When ordered Rb0.5Na0.5Ag2AuS2 (C2/m, No. 12) is calculated with BLYP (remark: doubtful: the cell and its end members may not have kept one structure), the enthalpy of mixing ΔH_mix from the C2/m end members RbAg2AuS2 and NaAg2AuS2 is 7.553 meV/atom.